Calculations on GaAs(110) with a MgO(100) overlayer with r²SCAN+rVV10 yield an ideal work of separation (W_sep) of 0.301 J/m^2, a shortest nearest-neighbor distance across the interface of 3.05 Å and an interface dipole Δ of -0.102 eV. Calculations on I41/a CaWO4(001) on I-42m Cu2ZnGeS4(001) with r²SCAN+rVV10 yield an ideal work of separation (W_sep) of 0.643 J/m^2, a shortest nearest-neighbor distance across the interface of 2.21 Å and an interface dipole Δ of -0.428 eV. Calculations on BP(110) with a NaI(110) overlayer, lattice match 2 with r²SCAN+rVV10 yield an ideal work of separation (W_sep) of 0.449 J/m^2, a shortest nearest-neighbor distance across the interface of 2.49 Å and an interface dipole Δ of -1.48 eV. Calculations on SiGe(110) with a SrF₂(110) overlayer with r²SCAN+rVV10 yield an ideal work of separation (W_sep) of 0.800 J/m^2, a shortest nearest-neighbor distance across the interface of 1.79 Å and an interface dipole Δ of -3.87 eV. With r²SCAN+rVV10, we obtain for Fm-3m CaF2(111) on P21/m PbTi3O7(001) an ideal work of separation (W_sep) of 1.11 J/m^2, a shortest nearest-neighbor distance across the interface of 2.03 Å and an interface dipole Δ of -0.901 eV. With r²SCAN+rVV10, we obtain for P63mc BeO(0001)A on P63/mmc MoS2(0001) an ideal work of separation (W_sep) of 0.377 J/m^2, a shortest nearest-neighbor distance across the interface of 2.97 Å and an interface dipole Δ of 0.0731 eV. Calculations on NiCl₂(0001) with a hexagonal BN(0001) overlayer with r²SCAN+rVV10 yield an ideal work of separation (W_sep) of 0.294 J/m^2, a shortest nearest-neighbor distance across the interface of 3.33 Å and an interface dipole Δ of -0.0252 eV. With r²SCAN+rVV10, we obtain for P63/mmc Ti(10-10) on P42/m La2Pd2O5(110) (remark: this method failed a lab check: work of separation) an ideal work of separation (W_sep) of 5.47 J/m^2. Calculations on cubic CdS(110) with a SrSnO₃(001) overlayer with r²SCAN+rVV10 yield an ideal work of separation (W_sep) of 1.33 J/m^2, a shortest nearest-neighbor distance across the interface of 2.29 Å and an interface dipole Δ of -0.542 eV. Calculations on NbN(001) with a Ni(001) overlayer with r²SCAN+rVV10 yield a separation work of 3.01 J/m^2, an interfacial work of adhesion (bounded above by 2γ of the metal) of 3.01 J/m^2, a contact angle θ of 88.0 degrees and an interfacial distance of 2.01 Å. With r²SCAN+rVV10, we obtain for BaSrTi₂O₆(110) [perovskite (100)] with a La₂O₂S(01-11) overlayer an ideal work of separation (W_sep) of 1.32 J/m^2, a shortest nearest-neighbor distance across the interface of 1.87 Å and an interface dipole Δ of -0.432 eV. With r²SCAN+rVV10, we obtain for PbS(111) with a MgCl₂(0001) overlayer an ideal work of separation (W_sep) of 0.129 J/m^2, a shortest nearest-neighbor distance across the interface of 3.45 Å and an interface dipole Δ of -0.150 eV.